Task: estimate the RPBE//rev-vdW-DF2 result for AlH3(N(CH3)3) adsorbed on Al-terminated θ-CuAl2(001) precovered with 1.1 iPr-amd per nm² (1.83 nm² cell, iPr-amd: N,N'-diisopropylacetamidinate) (remark: the same calculation in rev-vdW-DF2 missed its lab check on clean surfaces; the clean surface's cell may differ in width).
Answer: change in adsorption energy from the clean surface (positive if weaker) 0.62 eV

Task: estimate the DD-RSH-CAM result for calcium incorporated on the beryllium sublattice (Ca_Be) in wurtzite BeO [P6_3mc, #186].
Answer: distance from the Ca atom to its nearest neighbour, O (charge +1) 2.03 Å, displacement of the Ca atom from the lattice site (charge +1) 0.14 Å, distance from the Ca atom to its nearest neighbour, O (charge 0) 2.04 Å, displacement of the Ca atom from the lattice site (charge 0) 0.04 Å, distance from the Ca atom to its nearest neighbour, O (charge -2) 2.04 Å and displacement of the Ca atom from the lattice site (charge -2) 0.14 Å

Task: estimate the r²SCAN on HSE06 geometries result for a sulfur–vacancy defect pair (S_O–V_O) in OZn (charge +1, spin 1/2, about Cs symmetry, nucleus: Zn with 3 O at 1.91 to 1.94 Å, 3.51 Å from the atom with the most spin) (remark: this charge is never the stable one; the isotropic part lacks core polarization).
Answer: isotropic ⁶⁷Zn hyperfine coupling a 10.7 MHz and axial ⁶⁷Zn hyperfine coupling b (A∥ = a + 2b) 2.36 MHz

Task: estimate the PBEsol on HSE06 geometries result for technetium incorporated on the germanium sublattice (Tc_Ge) in rutile GeO2 (charge -1, spin 1, about D2h symmetry, nucleus: Ge with 6 O at 1.85 to 1.93 Å, 3.42 Å from the atom with the most spin, mean of 4 alike).
Answer: quadrupole coupling eQVzz/h of ⁷³Ge 10.8 MHz and net spin on the atom (in its Voronoi cell) -0.005 electrons

Task: estimate the harmonic transition-state theory on RPBE//rev-vdW-DF2 result for RhCl(CO)2* ⟶ RhCl(CO)* + CO* on Al/Rh-terminated RhAl(110) with a CH3 areal density of 5.9 per nm² (1.01 nm² cell) (remark: any barrier to entering the layer is left out; may be too fast, as any rise to the separated fragments isn't counted).
Answer: log10 of the reaction probability per collision from the gas (300 °C, if the layer doesn't block it) -3.7

Task: estimate the spin-polarized r²SCAN+rVV10 on geometries relaxed without spin result for a zero-bias junction of FE Hf0.5Zr0.5O2(001) (Pca2_1) with O-terminated RuO2(100) on both sides (8 cation planes thick, ordered alloy, rutile RuO2 strained to fit the film, abrupt single-domain model, polarization counted from cubic fluorite, with 1/2 N added for each outermost cation at its top interface) (remark: not checked against measurements; an energy is sensitive to spin).
Answer: energy difference between the polarities (polarized up minus down) -0.64 J/m²

Task: estimate the PBEsol ΔSCF on r²SCAN+rVV10 geometries result for a Ti atom (in C12H21O5Ti; bonded to 2 O and 3 C, and to O of the surface) of the adsorbed product of the step O-Ti(C5Me5)(OMe)2* + O3 → O-Ti(OMe)2(C5Me5O3)* (earlier: Ti(C5Me5)(OMe)3 binds at O-H and loses OMe as MeOH) on α-cristobalite SiO2(101) with 4.9 single silanols per nm² (coverage 0.61 per nm²) (remark: its lab check passed, but had no case like this; its calibration, in a metal, may not carry over; the product may have lower forms; less sure for a transition metal in a compound).
Answer: core-level Ti 2p3/2 binding energy (from the vacuum level of the adsorbate-free surface, calibrated to one measured line) 462.09 eV

Q: What does HSE06 give for strontium incorporated on the zirconium sublattice (Sr_Zr) in baddeleyite (O2Zr) (net spin 0 μB at charge 0 and 1 μB at charge -1, in a metastable form at charge -1) (remark: one charge is never the lowest (negative U); the carrier changes its orbital on the way; one vibration describes it poorly; from an extrapolated curve; such barriers missed their lab check, and real ones can be far lower)?
A: The classical capture barrier from the configuration-coordinate curves (electron capture at charge 0) is 0.06 eV and the Marcus capture barrier (electron capture at charge 0) is 0.00 eV.

Task: estimate the r²SCAN result for hydrogen interstitial defect in amorphous In-Ga-Zn oxide of metal composition In:Ga:Zn = 1:2:1 (171-atom sample no. 3, Fermi level at the conduction band minimum, against ½H2) (remark: a learned potential made the glass; the activation energy is too high, to judge by measurements).
Answer: lowest formation energy plus long-range migration barrier (charge +1) 0.27 eV

Q: What does TASK on r²SCAN+rVV10 geometries give for 2H-WSe2:Ti (P63/mmc, [Ti] = 6.7×10²⁰ cm⁻³, 4.17% of W sites) (bulk layered crystal, periodic array of neutral dopants, at the undoped r2SCAN+rVV10 lattice, no spin-orbit coupling) (remark: not checked against measurements; its carriers are neither clearly free nor bound)?
A: The shift on doping of the lowest level into which the conduction band edge splits (minority spin) is 0.018 eV, the spectral weight of the lowest level into which the conduction band edge splits (minority spin) is 39 %, the shift on doping of the second-lowest level into which the conduction band edge splits (minority spin) is 0.101 eV and the spectral weight of the second-lowest level into which the conduction band edge splits (minority spin) is 56 %.

Task: estimate the PBEsol result for one adsorbed Re atom on the bare (100) surface of ZrN (unreacted with the surface) (remark: the same calculation in r2SCAN+rVV10 missed its lab check).
Answer: binding energy against the free atom (positive if bound) 4.82 eV

Q: What does transition-state theory with Eckart tunneling on PW6B95-D3(BJ)//ωB97X-D3(BJ) give for the gas-phase silylation Sc(acac)3 + SiH4 → Sc(SiH3)(acac)2 + Hacac (Hacac: acetylacetone (enol), acac: acetylacetonate) (remark: not checked against measurements)?
A: The log10 of the rate constant in cm³ molecule⁻¹ s⁻¹ (100 °C, high-pressure limit) is -42.5, the log10 of the rate constant in cm³ molecule⁻¹ s⁻¹ (200 °C, high-pressure limit) is -36.4, the log10 of the rate constant in cm³ molecule⁻¹ s⁻¹ (300 °C, high-pressure limit) is -32.4 and the log10 of the rate constant in cm³ molecule⁻¹ s⁻¹ (400 °C, high-pressure limit) is -29.6.

Q: What does HISS give for V_O+2H near the interface of a-HfO2 on a-SiO2 (model 2) (1.0 Å into the amorphous HfO2 from interface 1) (remark: one site in one model; the passivant doesn't stay bonded at the defect; a nearby site is lower; a lower state of another sort isn't counted; the same calculation in HSE06 missed its lab check)?
A: The transition level above valence band of amorphous HfO2 (+4/+2) is 3.28 eV.

Q: What does PBE0-D3(BJ)//ωB97X-D3(BJ) give for the gas-phase reaction GeCl3NH2 + NH3 → GeCl2(NH2)2 + HCl?
A: The reaction enthalpy at 298 K is 39.8 kJ/mol.

Task: estimate the HSE06 result for a near-interfacial O_i defect in the SiO2-on-4H-SiC(1-100) structure (1.8 Å into the 4H-SiC from interface 2, bonded to 1 C + 1 Si at charge +2, bonded to 3 Si at charge -2) (remark: one site in one model; one charge is only metastable; includes a wider rearrangement of the stack; the defect moves or rebonds away from this site; this method missed its lab check).
Answer: transition level above valence band of amorphous SiO2 (+1/0) 1.99 eV, transition level below conduction band of amorphous SiO2 (+1/0) 5.48 eV, transition level above valence band of 4H-SiC (0/-1) 5.12 eV, transition level below conduction band of 4H-SiC (0/-1) -1.98 eV, transition level above valence band of amorphous SiO2 (0/-1) 7.61 eV and transition level below conduction band of amorphous SiO2 (0/-1) -0.14 eV

Task: estimate the LAK on r²SCAN geometries result for an In atom (neighbours O at 2.07, 2.13, 2.20 and 2.21 Å; H at 1.83 Å; nearest metal Ga at 2.94 Å; 1.83 Å from the defect) at interstitial H (charge -1; as H on metal; nearest metals In at 1.8 Å, In at 2.0 Å, Zn at 2.4 Å, Zn at 2.7 Å and In at 3.2 Å) in a-In–Ga–Zn–O with cation ratio In:Ga:Zn = 2:1:2 (remark: such values missed their lab check, which had only other elements; a learned potential made the glass; usually not the lowest form at this charge).
Answer: quadrupole coupling C_Q of ¹¹⁵In -212 MHz and field-gradient asymmetry η 0.56

Task: estimate the optB86b-vdW on r²SCAN geometries result for Re in solid solution in RhSi [Pnma, #62] (rich limits set by the pure elements or spontaneous vacancies, ignoring other compounds) (remark: the same calculation in r2SCAN missed its lab check).
Answer: equilibrium activation energy of diffusion by Rh vacancies, from its most stable site (Rh-rich) 5.39 eV and equilibrium activation energy of diffusion by Rh vacancies, from its most stable site (Si-rich) 3.82 eV

Task: estimate the HSE06 result for an O vacancy near the interface between monoclinic ZrO2(001) and amorphous SiO2, ZrO2 on top (0.6 Å into the amorphous SiO2 from interface 2, at a site bonded to 1 Si + 1 Zr) (remark: one site in one model; shallow levels aren't counted).
Answer: stable charge with the Fermi level at the VBM of monoclinic ZrO2 2 e and stable charge with the Fermi level at the CBM of monoclinic ZrO2 -1 e

Task: estimate the PBEsol result for a native molybdenum interstitial (Mo_i) in MoSi2 [I4/mmm, #139] (remark: the same calculation in r2SCAN missed its lab check on diffusion in compounds; its lowest form is Mo on Si's site plus Si interstitial; a lower path may exist).
Answer: migration barrier (in the basal plane) 1.09 eV, saddle-point energy relative to the unreconstructed defect (in the basal plane) 0.02 eV, migration barrier (along c) 2.37 eV and saddle-point energy relative to the unreconstructed defect (along c) 1.30 eV

Task: estimate the optB86b-vdW on r²SCAN geometries result for Hf migration by the vacancy mechanism in Ru2Al3 [I4/mmm] (starting from Hf on Ru's site and a vacancy of Ru, whose lowest pair has Hf moved to Al's site) (remark: not checked against measurements; an upper bound; activation energies built on it missed their lab check).
Answer: migration barrier (within the (001) plane) 3.02 eV, upper bound on the migration barrier (in all three dimensions) 6.55 eV and top of the highest hop in which the guest moves (above the lowest guest-vacancy pair) 1.70 eV

Q: What does HSE06 on r²SCAN geometries give for an O atom (bonded to 3 In and 1 Zn; 2.77 Å from the defect) at interstitial H (charge -1; as H on metal; nearest metals Zn at 1.8 Å, In at 1.9 Å, In at 2.9 Å, In at 3.3 Å and In at 3.4 Å) in amorphous In-Ga-Zn oxide (In:Ga:Zn = 10:1:1) (remark: such values missed their lab check; a learned potential made the glass; the structure isn't a minimum in HSE06; usually not the lowest form at this charge; the sign means little, as η is near 1)?
A: The quadrupole coupling C_Q of ¹⁷O is 2.08 MHz.

Q: What does PBEsol give for silver diffusing interstitially in sinoite (N2OSi2) (path: the lowest for long-range travel along one line, charge 0) (remark: the supercell may bias an open shell's anisotropy; not checked against measurements)?
A: The lowest principal value of the saddle's elastic dipole less the ground state's orientation average (positive if it expands the crystal) is -2.6 eV, the middle principal value of the saddle's elastic dipole less the ground state's orientation average (positive if it expands the crystal) is 1.3 eV and the highest principal value of the saddle's elastic dipole less the ground state's orientation average (positive if it expands the crystal) is 3.7 eV.

Task: estimate the HSE06 on r²SCAN geometries result for the F-43m InP host with nitrogen incorporated at 3.12% of the phosphorus lattice positions (6.1×10²⁰ cm⁻³) (periodic array of neutral dopants, at the undoped r2SCAN+rVV10 lattice, no spin-orbit coupling) (remark: not checked against measurements).
Answer: number of free carriers per dopant in the host's bands 0.00, calculated band gap of the undoped host 1.397 eV and calculated gap between the doped cell's filled and empty bands (at the sampled k-points) 1.043 eV

Q: What does LDA give for Ga-substituted polar orthorhombic ZrO2 with Ga on 12.5% of cation sites and 3.12% of the O sites vacant to compensate it (clamped to the polar phase's (111) plane at 0% biaxial strain, in its own lowest orientation, one quasi-random Zr28Ga4O62 cell) (remark: not checked against measurements; the best-oriented polar phase is strongly distorted)?
A: The calculated band gap (counting any defect levels) is 3.77 eV.

Q: What does transition-state theory with Eckart tunneling on PBE0-D3(BJ)//ωB97X-D3(BJ) give for the gas-phase reaction TaBr4I + HI → TaBr3I2 + HBr (remark: the same calculation in ωB97M-V missed its lab check on rates)?
A: The log10 of the rate constant in cm³ molecule⁻¹ s⁻¹ (100 °C, high-pressure limit) is -15.6, the log10 of the rate constant in cm³ molecule⁻¹ s⁻¹ (200 °C, high-pressure limit) is -15.2, the log10 of the rate constant in cm³ molecule⁻¹ s⁻¹ (300 °C, high-pressure limit) is -15.0 and the log10 of the rate constant in cm³ molecule⁻¹ s⁻¹ (400 °C, high-pressure limit) is -14.8.

Q: What does rev-vdW-DF2 give for the reaction SiH3Cl* → SiH2Cl* + H* on Si-terminated IrSi(011) (axes b < a < c) precovered with 4.4 PF3 per nm² (1.57 nm² cell) (remark: not checked against measurements)?
A: The reaction energy (each species adsorbed separately) is -0.72 eV.

Q: What does BEEF-vdW on rev-vdW-DF2 geometries give for an ordered monolayer of the alkyne C12H5F17 (Si-H* + R-C≡CH → Si-CH=CHR*, R = 1H,1H,2H,2H-perfluorodecyl) on Si(110), with one H on each top Si atom (2.39 molecules per nm², 1 per cell) (remark: this kind of calculation missed its lab check; such changes were mostly too negative)?
A: The change in work function on coating (the step in the vacuum level, with no band bending) is 0.55 eV.

Q: What does r²SCAN give for B_Ga substitutional defect at a 30° Shockley partial with As core in AsGa [F-43m, #216] (Burgers vector 1/6⟨112⟩, line along ⟨110⟩, glide plane (111), core structure: glide set, with its core atoms paired along the line, one defect per 16.0 Å of line)?
A: The distance from B to its nearest atom (in the bulk, charge 0) is 2.17 Å, the Löwdin charge of B (in the bulk, charge 0) is -0.37 e and the relaxation volume (in the bulk, charge 0) is -21.4 Å³.

Q: What does rev-vdW-DF2 give for SiCl4 adsorbed on Co/Si-terminated CoSi(100) precovered with 1.9 (EtCp) per nm² (1.56 nm² cell)?
A: The shortest bond from adsorbate Cl to surface Co is 2.59 Å and the longest Cl-Si bond length within the adsorbate is 2.07 Å.

Q: What does HSE06-D3(BJ)//r²SCAN+rVV10 give for the reaction OH* + MeSO3H → O3SMe* + H2O (surface group's replacement) on anatase TiO2(001) surface hydroxylated with 4.7 singly coordinated (terminal) OH per nm² (1.28 nm² cell) (remark: not checked against measurements; a higher saddle may lie on the way; the saddle covers only a later part of the step)?
A: The activation barrier (from the start of the path) is 0.19 eV, the transition-state energy (relative to the separated reactants) is -1.16 eV and the overall barrier (largest rise from any state to a later one, desorption included) is 0.81 eV.

Q: What does r²SCAN+rVV10 give for O-deficient orthorhombic Pca2_1 Hf0.5Zr0.5O2 with uncompensated vacancies on 3.12% of the O sites ((111) film at 0% biaxial strain, one quasi-random Hf16Zr16O62 cell, uniform polarization reversal with the polar and spacer layers swapping roles) (remark: this method missed its lab check; real films switch at far lower fields)?
A: The intrinsic coercive field from the path's steepest slope (forward) is 15.4 MV/cm and the intrinsic coercive field from the path's steepest slope (backward) is 11.2 MV/cm.

Q: What does r²SCAN give for an O atom (bonded to 3 In; 3.54 Å from the defect) at interstitial H (charge -1; as a hydroxyl; nearest metals Ga at 2.5 Å, Zn at 2.7 Å, In at 2.7 Å, Ga at 3.0 Å and In at 3.0 Å) in a-In–Ga–Zn–O with cation ratio In:Ga:Zn = 1:4:1 (remark: not checked against measurements; a learned potential made the glass; it may ionize in a larger cell; metals trap two of the electrons, and in HSE06 such forms are almost never as stable as charge +1; includes a lasting rearrangement of the glass; without the cell's charged background, about 0.2 eV higher per unit of positive charge; with the core hole its sign may differ)?
A: The initial-state O 1s binding-energy shift (relative to its element's mean in the defect-free film) is -0.89 eV and the initial-state O 1s binding-energy shift (relative to the same atom without the defect) is -0.19 eV.